Computed values

With PBE+D4, we obtain for the (112̄0) surface of 2H-GaAs (8.0-Å-thick slab) (remark: doubtful: it includes the strain energy of another functional's geometry) a surface energy of 0.77 J/m². When GaAs (zinc-blende, F-43m) is measured, the surface energy is 0.86 J/m² ((110) face).
With PET-OMat-S (machine-learned potential), we obtain for the (110) surface of intermetallic PbLi₂Sn (#225) (5.0-Å-thick slab) a surface energy of 0.40 J/m².
With LDA, we obtain for the (112̄0) surface of SnGe₂SeTe₂ (#156) (6.4-Å-thick slab) (remark: doubtful: the cell's symmetry or starting geometry may have kept it from a lower structure) a surface energy of 0.52 J/m².
Calculations on the (112̄0) surface of intermetallic InAuNiSn (#156) (8.3-Å-thick slab) with r2SCAN (remark: doubtful: it includes the strain energy of another functional's geometry) yield a surface energy of 1.00 J/m².